{"formula": "cubic rhenium trioxide", "case": "at 6 GPa", "xc": "HSEsol", "min. optical phonon freq. at Γ (imag. as negative) [cm-1]": 395.1}
{"formula": "HP-bismuth trioxide", "sg": "P31c", "case": "(10-10)-plane biaxial strain: -1.6%", "xc": "r2SCAN meta-GGA", "min. optical phonon freq. at Γ (imag. as negative) [cm-1]": 29.98, "average high-frequency dielectric constant": 6.572, "polarization-averaged long-wavelength refractive index": 2.564, "expt.": "unstrained Bi2O3 (monoclinic, P21/c): refractive index 2.45 (at 589 nm, only one index listed)"}
{"formula": "Hf2TiTe6", "sg": "P-3m1", "case": "+2% biaxial strain in the (0001) plane, other dimensions held", "xc": "r2SCAN+D3(BJ)", "min. optical phonon freq. at Γ (imag. as negative) [cm-1]": 16.74}
{"formula": "Th2N2Se", "sg": "P-3m1", "case": "-2% [1-100] uniaxial strain", "xc": "GGA-PBEsol", "min. optical phonon freq. at Γ (imag. as negative) [cm-1]": 99.53, "average high-frequency dielectric constant": 8.387, "polarization-averaged long-wavelength refractive index": 2.896}